DFT results

compound, space group, method, shear modulus [GPa], Young's modulus [GPa]
CrTiSbO₆, No. 102, r²SCAN+U, 115, 294